## CaMg2SbAs [No. 156]
r2SCAN+rVV10 results
hole mass (in the ab plane): 0.46 m_e
hole mass (along c): 0.91 m_e

## Ti6ZnAl2 [No. 12]
r²SCAN results
plasma frequency: 2.08 eV
rms Fermi velocity: 2.24 ×10⁵ m/s
resistivity times mean free path: 27.2 ×10⁻¹⁶ Ω m²
lowest plasma frequency: 1.35 eV
highest plasma frequency: 2.90 eV
resistivity times mean free path along best axis: 14.8 ×10⁻¹⁶ Ω m²

## Sc5TiPd6 [Immm]
r²SCAN results
nearest neighbours (Ti–Pd): 2.70 Å
nearest neighbours (Sc–Pd): 2.79 Å

## NbNiCu [No. 187]
r²SCAN results
electrons per atom (filled shells, Nb 4d): 4.5
band centre from the Fermi level (filled shells, Nb 4d): -2.41 eV
electrons per atom (filled shells, Ni 3d): 8.8
band centre from the Fermi level (filled shells, Ni 3d): -1.77 eV
electrons per atom (filled shells, Cu 3d): 9.6
band centre from the Fermi level (filled shells, Cu 3d): -3.28 eV

## LaAuPb [No. 194]
r²SCAN results
interband ε2 (3 eV): 12
interband ε2 (5 eV): 9.5

## La2PdPt4As3 [No. 115]
r²SCAN results
unscreened plasma energy of free electrons: 3.48 eV
least unscreened plasma energy over polarisations: 1.93 eV
lowest plasmon: 13.18 eV
sunlight absorbed by an opaque piece: 50 %
daylight through a 10 nm film: 28 %
width of hyperbolic range: 0.00 eV

## Sc4HfRu5 [No. 123]
r²SCAN results
absorption of a small sphere in water (400 to 700 nm): 13 μm²/μm³
absorption of a small sphere in water (700 to 1350 nm): 10 μm²/μm³

## NiRuZnGe [No. 47]
r²SCAN results
volume: 12.7 Å³/atom